Task: estimate the HSE result for a regular Si-Si bond with added F near the interface of SiO2 on Si(001) (model 3) (1.6 Å into the Si from interface 1) (remark: one site in one model; the passivant doesn't stay bonded at the defect; the defect moves or rebonds away from this site; this method missed its lab check).
Answer: E(+1/0) − E_V, with E_V of Si 0.19 eV and E(0/-1) − E_V, with E_V of Si 1.06 eV

Task: estimate the TASK result for H interstitial near the interfaces of HfO2 on SiO2 on Si(001) (Δz = 6.5 Å into Si from interface 1 (top (001) face, Si against SiO2), 2 Si bonded in the +1 state, 1 Si in the -1 state) (remark: one site in one model; a metastable level in HSE06; the same calculation in HSE06 missed its lab check).
Answer: E(0/-1) − E_V, with E_V of Si 0.61 eV

Q: What does HSE give for the nitrogen vacancy with added hydrogen near the interface between Si3N4 and (001) silicon (0.1 Å deep in Si, measured from interface 1) (remark: one site in one model; one charge is only metastable; includes a wider rearrangement of the stack; this method missed its lab check)?
A: The E(+2/+1) − E_V, with E_V of Si is -0.18 eV and the E(+1/0) − E_V, with E_V of Si is -0.14 eV.

Q: What does HISS give for O-vacancy defect near the interface between Al2O3 and Si(001) (Al2O3/Si(001) interface 1 (upper Si face), 2.8 Å into the a-Al2O3, site coordinated by 3 Al) (remark: one site in one model; a nearby site is lower; a lower state of another sort isn't counted; a lower structure may be missing; the same calculation in HSE06 missed its lab check)?
A: The E(+2/0) − E_V, with E_V of Si is 1.06 eV.

Q: What does HSE give for an N DB with two Si back bonds near the Si2N2O/(001) Si interface (4.7 Å into the a-Si2N2O from interface 2) (remark: one site in one model; one charge is only metastable; this method missed its lab check)?
A: The E(0/-1) − E_V, with E_V of Si is -0.33 eV, the depth of the (0/-1) transition level below the Si conduction band edge is 1.46 eV, the (0/-1) charge transition level above the VBM of amorphous Si2N2O is 1.29 eV and the thermodynamic transition level (0/-1), energy below the conduction band minimum of amorphous Si2N2O is 3.72 eV.

Q: What does r²SCAN give for interstitial H near the interface of Si4O5N2 on Si(001) (1.9 Å into the amorphous Si4O5N2 from interface 2, bonded to 1 N at charge +1, bonded to 1 Si at charge -1) (remark: one site in one model; one charge is only metastable; the same calculation in HSE06 missed its lab check)?
A: The E(+1/0) − E_V, with E_V of Si is 1.07 eV.

Q: What does r²SCAN give for a Si vacancy near the HfO2/Si(001) interface (0.3 Å into the Si from interface 1, the upper (001) face of Si against HfO2, at a site bonded to 2 O + 2 Si) (remark: one site in one model; one charge is only metastable; includes a wider rearrangement of the stack; not converged with the cell's size; the same calculation in HSE06 missed its lab check)?
A: The E(0/-1) − E_V, with E_V of Si is 1.08 eV, the E(0/-2) − E_V, with E_V of Si is 0.83 eV and the E(-2/-3) − E_V, with E_V of Si is 1.21 eV.